Calculated properties

InGaZnO<sub>4</sub> with an amorphous structure, O atom (bonded to 1 In, 1 Ga and 1 Zn; to 2 In and 1 Ga without the defect; 3.28 Å from the defect) at an O vacancy holding one H (charge -1; as H on metal; the missing O was bonded to 1 In and 3 Zn; nearest metals Zn at 1.7 Å, Zn at 1.9 Å, Zn at 2.6 Å, In at 3.1 Å and Ga at 3.3 Å); HSE06 on r2SCAN geometries (remark: such values missed their lab check; a learned potential made the glass; metals trap two of the electrons, and in HSE06 such forms are almost never as stable as charge +1); ¹⁷O QCC (C_Q): -4.14 MHz